Simulation summary

| crystal | case | theory | remark | result |
|---|---|---|---|---|
| rearranged form of amorphous Si3N4 with NH2 and NH, then modified (added HF: 5.2 per nm²) | recoil ejection of SiF(NH2)2 from the surface, kick along the outward normal to the group SiF(NH2)2 as a whole, which has 1 Si-N bond to the surface and whose Si lies 1.87 Å below the highest atom, 1.16 nm² cell at 0 K | RPBE on r2SCAN geometries | not checked against measurements; a learned potential made the glass | E<sub>removal</sub> (neutral SiF(NH<sub>2</sub>)<sub>2</sub> to infinite separation, unrelaxed) 4.66 eV |
| AlN(10-10) with one F on each top Al and one H on each top N | recoil ejection of H from the surface, H recoil perpendicular to and away from the surface, site 0.64 Å below the outermost atom, 1 H–N surface bond, cell area 0.93 nm², 0 K | r2SCAN+rVV10 on r2SCAN geometries | not checked against measurements | rigid dissociation energy for loss of neutral H (no atoms relaxed) 5.21 eV |
| Si<sub>0.5</sub>Ge<sub>0.5</sub>(100)-(2×1) with one H on each dimer atom, then H replaced by Cl at 0.8 per nm² | recoil ejection of SiCl from the surface, center-of-mass impulse on SiCl along the outward normal, with its Si atom 1.94 Å below the highest atom and 3 Si-Ge bonds to the substrate, cell area 1.22 nm², T = 0 K | PBEsol on r2SCAN geometries | not checked against measurements | E<sub>removal</sub> (neutral SiCl to infinite separation, unrelaxed) 5.80 eV |
| clean Pt(111) surface after addition of 1.2 Cl/nm² | recoil ejection of Cl from the surface, outermost Cl atom with 3 Cl-Pt bonds to the surface, recoil along the outward surface normal, 0.80 nm² cell, 0 K | r2SCAN+rVV10 on r2SCAN geometries | the same calculation in r2SCAN missed its lab check on differences between elements' cohesive energies; r2SCAN probably overstates the slab's magnetism | rigid dissociation energy for loss of neutral Cl (no atoms relaxed) 3.13 eV |
| fluorinated α-Al2O3(0001), with 15.3 bridging F per nm², then modified (O replaced by 2 F: 0.7 per nm²) | recoil ejection of AlF from the surface, center-of-mass impulse on AlF along the outward normal, with its Al atom 1.63 Å below the highest atom and 3 Al-F bonds to the substrate, cell area 1.37 nm², T = 0 K | RPBE on r2SCAN geometries | not checked against measurements | E<sub>removal</sub> (neutral AlF to infinite separation, unrelaxed) 11.23 eV |
| bare Ru(10-10) | recoil ejection of Ru from the surface, kick 25° from the outward normal at a random open azimuth to the Ru atom, which has 8 Ru-Ru bonds to the surface and is outermost, 0.92 nm² cell at 0 K | RPBE on r2SCAN geometries | the same calculation in r2SCAN missed its lab check on differences between elements' cohesive energies | rigid dissociation energy for loss of neutral Ru (no atoms relaxed) 7.13 eV |
| fluorinated wurtzite ZnO(0001), with 5.6 bridging F per nm² | recoil ejection of O from the surface, momentum imparted along the outward normal to O lying 1.69 Å below the uppermost atom and held to the surface by 4 O-Zn bonds, 1.08 nm² surface cell at 0 K | HSE06 on r2SCAN geometries | not checked against measurements | rigid dissociation energy for loss of neutral O (no atoms relaxed) 6.67 eV |
| reconstructed bare monoclinic ZrO<sub>2</sub>(001) | recoil ejection of O from the surface, momentum imparted along the outward normal to O lying 1.62 Å below the uppermost atom and held to the surface by 3 O-Zr bonds, 1.07 nm² surface cell at 0 K | r2SCAN meta-GGA | not checked against measurements | rigid dissociation energy for loss of neutral O (no atoms relaxed) 9.58 eV |
| bare α-quartz SiO<sub>2</sub>(0001) surface, its dangling bonds closed by Si–O–Si bridges, with HF added (4.9 per nm²) | recoil ejection of SiF2 from the surface, center-of-mass impulse on SiF<sub>2</sub> along the outward normal, with its Si atom 1.34 Å below the highest atom and 2 Si-O bonds to the substrate, cell area 1.44 nm², T = 0 K | RPBE on r2SCAN geometries | not checked against measurements | E<sub>removal</sub> (neutral SiF<sub>2</sub> to infinite separation, unrelaxed) 9.20 eV |
| initially bare amorphous InGaZnO4, then modified (added HF: 6.0 per nm²) | recoil ejection of F from the surface, kick along the outward normal to the F atom, which has 1 F-Zn and 1 F-In bonds to the surface and lies 0.38 Å below the highest atom, 1.16 nm² cell at 0 K | r2SCAN+rVV10 on r2SCAN geometries | not checked against measurements; a learned potential made the glass | rigid dissociation energy for loss of neutral F (no atoms relaxed) 5.78 eV |
| (-111) surface of monoclinic HfO<sub>2</sub>, hydroxylated with 2.3 terminal and 2.3 bridging OH groups per nm², after exchange of OH for Br at 3.1 per nm² | recoil ejection of HfBr from the surface, Hf at z<sub>top</sub> − 2.05 Å (z<sub>top</sub> = highest atom), HfBr kicked as one unit along the outward normal with its shared ligands, bonded to the surface via 5 Hf-O, 1 Hf-Br and 1 Br-Hf, A = 1.31 nm², T = 0 K | r2SCAN+rVV10 on r2SCAN geometries | not checked against measurements | E<sub>removal</sub> (neutral HfBr to infinite separation, unrelaxed) 21.57 eV |
| clean Mo(110) surface after addition of 4.8 S/nm² | recoil ejection of S from the surface, outermost S atom with 3 S-Mo bonds to the surface, recoil along the outward surface normal, 0.84 nm² cell, 0 K | PBEsol on r2SCAN geometries | the same calculation in r2SCAN missed its lab check on differences between elements' cohesive energies | rigid dissociation energy for loss of neutral S (no atoms relaxed) 6.39 eV |
| clean TiN(100) after substituting O for N at 2.8 nm⁻² | recoil ejection of TiO2 from the surface, kick along the outward normal to the entire TiO<sub>2</sub> group with the ligands it shares with neighbours, 3 Ti–N and 8 O–Ti surface bonds, Ti 0.22 Å beneath the top atom, cell area 0.71 nm², 0 K | RPBE on r2SCAN geometries | not checked against measurements | E<sub>removal</sub> (neutral TiO<sub>2</sub> to infinite separation, unrelaxed) 13.99 eV |
| rearranged form of hydroxylated hexagonal La2O3(0001), with OH | recoil ejection of OH from the surface, center-of-mass impulse on OH along the outward normal, with its O atom 0.76 Å below the highest atom and 2 O-La bonds to the substrate, cell area 1.20 nm², T = 0 K | r2SCAN+rVV10 on r2SCAN geometries | not checked against measurements | E<sub>removal</sub> (neutral OH to infinite separation, unrelaxed) 5.65 eV |
| hydroxylated anatase TiO2(001), with 4.7 terminal OH per nm² | recoil ejection of OH from the surface, whole OH group kicked along the outward surface normal, 1 O–Ti bond to the surface, group's O atom 0.75 Å below the topmost atom, 1.28 nm² cell, 0 K | r2SCAN meta-GGA | not checked against measurements | E<sub>removal</sub> (neutral OH to infinite separation, unrelaxed) 5.19 eV |
| initially bare Ge(100), with buckled dimers (p(2×2)), then modified (added HF: 0.8 per nm²) | recoil ejection of H from the surface, kick along the outward normal to the H atom, which has 1 H-Ge bond to the surface and lies 0.14 Å below the highest atom, 1.28 nm² cell at 0 K | RPBE on r2SCAN geometries | the same calculation in r2SCAN missed its lab check on differences between elements' cohesive energies | rigid dissociation energy for loss of neutral H (no atoms relaxed) 2.90 eV |
| clean Al(111) surface after addition of 3.6 O/nm² | recoil ejection of O from the surface, outermost O atom with 3 O-Al bonds to the surface, recoil along the outward surface normal, 0.83 nm² cell, 0 K | r2SCAN+rVV10 on r2SCAN geometries | the same calculation in r2SCAN missed its lab check on differences between elements' cohesive energies | rigid dissociation energy for loss of neutral O (no atoms relaxed) 8.03 eV |
| GaN(10-10) with one F on each top Ga and one H on each top N | recoil ejection of H from the surface, H recoil perpendicular to and away from the surface, site 0.65 Å below the outermost atom, 1 H–N surface bond, cell area 0.99 nm², 0 K | HSE06 on r2SCAN geometries | not checked against measurements | rigid dissociation energy for loss of neutral H (no atoms relaxed) 5.25 eV |
| (110) face of silicon with every top atom singly terminated by hydrogen and a subsequent HF loading of 4.8 nm⁻² | recoil ejection of SiF3 from the surface, outward momentum normal to the surface imparted to the entire SiF<sub>3</sub> moiety, attached via 1 Si–Si bond with its Si lying 1.43 Å beneath the topmost atom, 1.25 nm² simulation cell, 0 K | PBEsol on r2SCAN geometries | the same calculation in r2SCAN missed its lab check on differences between elements' cohesive energies | E<sub>removal</sub> (neutral SiF<sub>3</sub> to infinite separation, unrelaxed) 3.21 eV |
| 2D MoS<sub>2</sub> (one layer) with added Cl at 2.9 nm⁻² | recoil ejection of Cl from the surface, momentum imparted along the outward normal to Cl lying 4.29 Å below the uppermost atom and held to the surface by 2 Cl-Mo bonds, 1.40 nm² surface cell at 0 K | r2SCAN meta-GGA | not checked against measurements | rigid dissociation energy for loss of neutral Cl (no atoms relaxed) 3.49 eV |
| initially bare W(110), then modified (added O: 1.2 per nm²) | recoil ejection of WO from the surface, kick along the outward normal to the group WO as a whole with ligands that it shared with its neighbours, which has 10 W-W and 2 O-W bonds to the surface and whose W lies 1.16 Å below the highest atom, 0.85 nm² cell at 0 K | r2SCAN meta-GGA | this method missed its lab check on differences between elements' cohesive energies | E<sub>removal</sub> (neutral WO to infinite separation, unrelaxed) 12.69 eV |
| fluorinated bixbyite In2O3(111), with 10.1 F per nm² | recoil ejection of O from the surface, kick along the outward normal to the O atom, which has 4 O-In bonds to the surface and lies 2.36 Å below the highest atom, 1.78 nm² cell at 0 K | r2SCAN+rVV10 on r2SCAN geometries | not checked against measurements | rigid dissociation energy for loss of neutral O (no atoms relaxed) 6.97 eV |
| Ir(111) without adsorbates | recoil ejection of Ir from the surface, Ir recoil launched 25° from the outward surface normal at a random unobstructed azimuth, the Ir being outermost with 9 Ir-Ir bonds to the surface, 0.76 nm² simulation cell, 0 K | RPBE on r2SCAN geometries | the same calculation in r2SCAN missed its lab check on differences between elements' cohesive energies | rigid dissociation energy for loss of neutral Ir (no atoms relaxed) 8.05 eV |
| clean Cu(111) surface after addition of 18.2 S/nm² | recoil ejection of S from the surface, outermost S atom with 3 S-Cu bonds to the surface, recoil along the outward surface normal, 0.66 nm² cell, 0 K | r2SCAN+rVV10 on r2SCAN geometries | the same calculation in r2SCAN missed its lab check on differences between elements' cohesive energies | rigid dissociation energy for loss of neutral S (no atoms relaxed) 4.86 eV |